4H-silicon carbide in P6_3mc, Cu at the C position, polytype 4H, site C(k), defect charge +3, Cu off-site after relaxation, defect density 1e20 cm^-3, scattering by free carriers excluded | HSE06 (partly with r²SCAN force constants) + T-matrix and Boltzmann transport (remark: the same calculation in r2SCAN missed its lab check on dopants that give free carriers; the defect's scattering is probably a little low; may not be converged in the phonon mesh; from a small supercell, whose images affect the defect strongly) | lattice thermal conductivity at 300 K (perpendicular to c) 148 W/(m K) | lattice thermal conductivity at 300 K (along c) 134 W/(m K)